Cu (space group Fm-3m), Al-N pair (Al on Cu's site and interstitial N), 108-site supercell, 1.85 Å apart, sharing 4 host neighbours, N beside 5 Cu; r2SCAN meta-GGA; relaxation volume difference ΔΩ_rel (pair minus sum of isolated defects): -0.6 Å3; largest displacement among the host lattice atoms: 0.15 Å; net Bader charge of aluminum: 1.95 e; closest Al-Cu contact: 2.46 Å; Al off-site displacement: 0.16 Å; net Bader charge of nitrogen: -1.55 e